| formula | space group | case | theory | remark | result |
|---|---|---|---|---|---|
| amorphous ternary oxide containing indium and zinc in a mole ratio of 1 to 1 | - | O atom (bonded to 2 In and 2 Zn; 3.20 Å from the defect) at an O vacancy holding one H (charge -1; as H on metal; the missing O was bonded to 3 In and 1 Zn; nearest metals In at 1.7 Å, In at 2.3 Å, In at 2.5 Å, In at 2.5 Å and Zn at 3.5 Å) | DFT (r2SCAN) | such values missed their lab check; a learned potential made the glass; it may ionize in a larger cell; metals trap two of the electrons, and in HSE06 such forms are almost never as stable as charge +1; the sign means little, as η is near 1 | quadrupole coupling C_Q of ¹⁷O -1.82 MHz; field-gradient asymmetry η 0.97 |
| zinc-blende GaAs | F-43m | interstitial Mo, neutral | HSE06 (partly with r2SCAN force constants) + T-matrix | not checked against measurements; from a small supercell, whose images affect the defect strongly | resonant phonon-scattering frequency 4.0 THz |
| Br-exchanged Si(110):H (one H per top Si atom) with 7.2 H per nm² converted to Br | - | removal of one surface atom as SiBr2(g), simulation cell with a 1.25 nm² cross-section parallel to the surface | HSE06//r2SCAN+rVV10 | not checked against measurements; a rebuilt layer, which a real surface needn't reach; an upper bound | removal energy (at the easiest site found, with any ligands taken from the surface) 3.98 eV |
| SiBrCH3* → CH3* + SiBr* on the Si-terminated (10-11) surface of hexagonal MoSi2 | - | - | harmonic transition-state theory on RPBE//rev-vdW-DF2 | - | log10 of the forward rate constant in s⁻¹ (200 °C) 0.3; log10 of the forward rate constant in s⁻¹ (300 °C) 2.4; log10 of the forward rate constant in s⁻¹ (400 °C) 3.9; log10 of the backward rate constant in s⁻¹ (300 °C, per site at unit coverages) -0.1 |
| atomic N adsorbed on bare Pt(111) | - | coverage 0.94 per nm² | r2SCAN+rVV10 | the program warned about an electronic state | shortest bond from adsorbate N to surface Pt 1.93 Å |
| trigonally bonded (sp²) a-BN | - | one HCl molecule, energetically preferred site in one glass model, centered 3.25 Å from the nearest atom of the unperturbed network, closest approach H–N at 2.16 Å | rev-vdW-DF2 on r2SCAN+rVV10 geometries | not checked against measurements; the glass is a bond-switching model; for the intact gas, which may also react with the glass | solution energy (from the free gas, negative if bound) -0.64 eV |
| a-In–Ga–Zn–O with cation ratio In:Ga:Zn = 2:2:1 | - | In atom (bonded to 6 O at 2.01 to 2.57 Å), melt-quench model no. 7, without defects | r2SCAN with semicore states | such values missed their lab check, which had only other elements; a learned potential made the glass | quadrupole coupling C_Q of ¹¹⁵In -404 MHz |
| amorphous SiO2 with 4.1×10¹⁴ OH/cm² | - | reaction ethanedithiol → C2H5S2* + H* (by S-H scission, opening one of the surface's Si-O bonds; ethanedithiol = 1,2-ethanedithiol), lateral cell area 1.45 nm², under 10 Pa of gas | transition-state theory on ωB97M-V//r2SCAN+rVV10 | r2SCAN+rVV10 missed its lab check on sticking probabilities; one patch of a glass that a learned potential made; the product can fall back, so it assumes a further step that takes 1 s; the slab has a lower form | log10 of the net rate per site in s⁻¹, ignoring competing reactions (150 °C) -10.4; log10 of the net rate per site in s⁻¹, ignoring competing reactions (250 °C) -10.2; log10 of the net rate per site in s⁻¹, ignoring competing reactions (350 °C) -10.7; log10 of the net rate per site in s⁻¹, ignoring competing reactions (450 °C) -11.1 |
| zirconium nitride | Fm-3m, #225 | free-standing 0.69 nm thick (100) film, 3 monolayers | PBEsol + non-self-consistent spin-orbit coupling on rescaled r2SCAN geometries | - | density of states at the Fermi level 0.342 states/(eV atom) |
| (111) surface of TiN with a full NH overlayer where the next nitrogen layer would lie | - | Ti atom (in Cl3Ti; bonded to 3 Cl, and to 3 N of the surface) of the adsorbed product of the step N-H* + TiCl4 → N-TiCl3* + HCl, adsorbate coverage of 1.08 per nm² | RPBE ΔSCF on r2SCAN+rVV10 geometries | its lab check passed, but had no case like this; an idealized termination; the product may have lower forms; less sure for a transition metal in a compound | core-level Ti 2p3/2 binding-energy shift (relative to the substrate's own line) 0.99 eV |
| zinc-blende boron phosphide | F-43m, #216 | P-site H | r2SCAN with HSE06 band edges | a charge may not be stable | highest stable charge 2 e |
| amorphous HfO2 with 6.7×10¹⁴ OH/cm² | - | reaction [I]* + HfCp(NMe2)3 → NMe2* + [I]Hf(C5H5)(NMe2)2 (HfCp(NMe2)3 = (cyclopentadienyl)tris(dimethylamido)hafnium) at a full inhibitor layer of iodoethane (bound by EtI → C2H5* + I*; 1.7 per nm²), cell footprint 1.19 nm² | r2SCAN+rVV10 | not checked against measurements; one patch of a glass that a learned potential made | reaction energy (from the separated reactants to the adsorbed products) -0.99 eV |